{"formula": "hafnium(IV) oxide", "sg": "Pca21", "case": "complex formed by a C substitutional on O and a C substitutional on O (CO–CO), q = 0, 4-coordinate O site, point group C1", "xc": "RPBE at r2SCAN's lattice", "bond length r(C–C) in the defect center [angstrom]": 1.383}